ordered LaCuAs$_{0.75}$P$_{0.25}$ (space group No. 44) was studied in r²SCAN, where its D(E) averaged from about 0.4 eV below to about 0.4 eV above E$_F$ equals 0.584 states/eV per atom and its mixing energy relative to LaCuP and LaCuAs in the P63/mmc structure equals 2.369 meV/atom.
Within r2SCAN+SOC, Ag$_\text{Rh}$ (next to 10 Ir and 2 Rh) in Ir$_5$Rh$_3$ (space group No. 65) (site fraction 1/12) (remark: doubtful: it includes the strain energy of another functional's geometry) is found to have a substitutional energy of 1.7 eV.
Within PBEsol+U, the (110) face of NiTaO$_4$ (space group No. 109) (9.3-Å-thick slab) (remark: doubtful: it includes the strain energy of another functional's geometry) is found to have a surface formation energy of 1.0 J/m2.
Within HSE, Si$_\text{Ga}$ in CaMg$_5$Ga$_2$ (space group No. 71) (site fraction 1/6) is found to have a D(E) averaged from about 0.4 eV below to about 0.4 eV above E$_F$ of 0.306 states/eV per atom.
Neutral O$_\text{i}$ in Pd$_3$SbO$_8$ (space group No. 166) (24-atom supercell, referenced to the pure elements) was studied in HSE (remark: doubtful: it includes the strain energy of another functional's geometry), where its energy of formation equals 1.5 eV.
The (11-20) face of ordered In$_{0.5}$Al$_{0.5}$P$_{0.5}$Sb$_{0.5}$ (space group No. 156) (8.5-Å-thick slab) was studied in PBEsol+D3(BJ) (remark: doubtful: it includes the strain energy of another functional's geometry), where its surface formation energy equals 0.7 J/m2.
Li$_\text{Si}$ in SiO$_2$ (space group No. 122) (Li doping level: 6.25%) was studied in HSE, where its calculated maximum bandgap in the neighbourhood of the Fermi energy equals 4.501 eV, its calculated E$_{LUMO}$ − E$_{HOMO}$ equals 0.311 eV, its net spin magnetization integrated over the cell equals 3 Bohr magnetons and its largest on-site spin moment equals 0.567 Bohr magnetons. In experiments on undoped SiO2 (phase not stated), the band gap is 9.0 eV (300 K).
α-TiCu$_4$ was studied in GGA-PBEsol, where its lowest ω$_{opt}$(Γ) (< 0 if imaginary) equals 165.4 1/cm.
A two-dimensional structure of SnSSe (space group No. 15) (N = 2 layers) was studied in mBEEF, where its VBM depth below vacuum equals 6.8 eV.
Within DFT-LDA, Bi$_\text{Si}$ (site 1 of 2) in ordered Mg$_{0.5}$Zn$_{1.5}$RhSi (space group No. 156) (site fraction 1/8) is found to have a D(E) averaged from about 0.4 eV below to about 0.4 eV above E$_F$ of 0.206 states/eV per atom.
Within PET-OMat-S (machine-learned potential), neutral V$_\text{Cu}$ (13-fold site) in ordered Hf$_{0.5}$Ti$_{1.5}$Cu (space group No. 99) (24-atom supercell, referenced to the pure elements) is found to have an energy of formation of 1.4 eV.
Within DFT-LDA, Cd$_\text{Sc}$ (site 2 of 2) in ScInGaN$_3$ (space group No. 156) (site fraction 1/6) (remark: doubtful) is found to have a net spin magnetization integrated over the cell of 0.000 Bohr magnetons and a largest on-site spin moment of 0.000 Bohr magnetons.